According to transition-state theory on ωB97M-V//r²SCAN+rVV10, the reaction C3H3N2* + H* → imidazole at a full inhibitor layer of imidazole (bound by imidazole + OH* → C3H3N2* + H2O; 3.3 per nm²) on amorphous HfO2 surface bearing 6.7 OH groups per nm² (1.19 nm² supercell) (remark: r2SCAN+rVV10 missed its lab check on layers' densities and losses; one patch of a glass that a learned potential made) has a log10 of the forward rate coefficient in s⁻¹ at 250 °C of 11.0.
At the transition-state theory on r²SCAN+rVV10 level, the reaction Ru(EtCp)2 → C14H17Ru* + H* (by C-H scission; Ru(EtCp)2 = bis(ethylcyclopentadienyl)ruthenium) at a full inhibitor layer of aniline (bound by aniline → C6H6N* + ½ H2; 3.3 per nm²) on bare ruthenium(10-10) (supercell area 0.92 nm², p_gas = 10 Pa) (remark: not checked against measurements; assumes that the H is carried off; crowded by its periodic images; r2SCAN+rVV10's magnetism here may be an artefact; the inhibitors move aside, over an unknown barrier; with estimated vibrations) shows a log10 of the site-normalised net rate (s⁻¹) at 150 °C, parallel reactions not considered of -13.6, a log10 of the site-normalised net rate (s⁻¹) at 250 °C, parallel reactions not considered of -11.2 and a log10 of the site-normalised net rate (s⁻¹) at 350 °C, parallel reactions not considered of -9.5.
According to r²SCAN+rVV10, the reaction Si-H* + Ru(dmbd)(CO)3 → Si-Ru(CO)3(dmbd·H)* (Ru(dmbd)(CO)3 = tricarbonyl(2,3-dimethylbutadiene)ruthenium) on Si(100)(2×1) saturated with one OH/H pair per dimer (all OH on one side of the row) (1.18 nm² supercell) (remark: this method missed its lab check on barriers; the saddle may be that of another motion) has an activation barrier from the adsorbed state of 1.44 eV and a transition-state energy relative to the separated reactants of 0.74 eV.
According to optB88-vdW//r²SCAN+rVV10, the reaction [C4H9S]* + Ru(EtCp)2 → EtCp* + [C4H9S]Ru(EtCp) (Ru(EtCp)2 = bis(ethylcyclopentadienyl)ruthenium) at a full inhibitor layer of butanethiol (bound by BuSH → C4H9S* + ½ H2; 5.9 per nm²) on bare Cu(100) (1.01 nm² cell) (remark: not checked against measurements; a surface atom is drawn up, over an unknown barrier; an inhibitor lifts off the surface, over an unknown barrier; from a constrained structure, not a true saddle) has a transition-state energy relative to the separated reactants of 3.60 eV.
According to r²SCAN+rVV10, Mo(CO)6 adsorbed on a full inhibitor layer of 3-hexyne (bound by hexyne → C6H9* + ½ H2; 2.8 per nm²) on clean TiN(100) (1.78 nm² supercell) (remark: its electronic state is in doubt) has a shortest adsorbate–surface O–Ti distance (O of the adsorbate, Ti of the surface) of 2.62 Å, a Δz of the precursor's Mo from the undisturbed layer's top heavy atom, positive above it of 0.8 Å and a net Bader charge on the adsorbed molecule of -0.09 e.
At the r²SCAN+rVV10 level, H2O adsorbed on a full inhibitor layer of butyl(dimethylamino)dimethylsilane (bound by SiMe2(nBu)(NMe2) + H* → SiC6H15* + C2H7N; 2.1 per nm²) on amorphous SiO2 surface bearing 4.1 OH groups per nm² (1.45 nm² supercell) (remark: this method missed its lab check on layers' densities and losses; one patch of a glass that a learned potential made; the slab has a lower form) shows an energy of molecular adsorption, with negative values meaning bound of -0.55 eV.
According to transition-state theory on optB88-vdW//r²SCAN+rVV10, tricarbonyl(trimethylenemethane)ruthenium adsorbed on a full inhibitor layer of aniline (bound by aniline → C6H6N* + ½ H2; 3.4 per nm²), less one molecule per cell, on bare W-terminated (0001) WC (supercell area 0.88 nm², p_gas = 10 Pa) (remark: not checked against measurements; the layer has a lower form; with estimated vibrations) has a common logarithm of the fraction of sites occupied by the intact molecule at equilibrium at 250 °C, disregarding reactions of 0.0.
At the transition-state theory on rev-vdW-DF2//r²SCAN+rVV10 level, the reaction LaCp3 → C15H14La* + H* (by C-H scission; LaCp3 = tris(cyclopentadienyl)lanthanum) at a full inhibitor layer of aniline (bound by aniline → C6H6N* + ½ H2; 2.7 per nm²), less one molecule per cell, on bare tungsten(110) (supercell area 1.48 nm², p_gas = 10 Pa) (remark: not checked against measurements; with estimated vibrations) shows a log10 of the site-normalised net rate (s⁻¹) at 150 °C, parallel reactions not considered of 4.1, a log10 of the site-normalised net rate (s⁻¹) at 250 °C, parallel reactions not considered of 4.1 and a log10 of the site-normalised net rate (s⁻¹) at 350 °C, parallel reactions not considered of 4.1.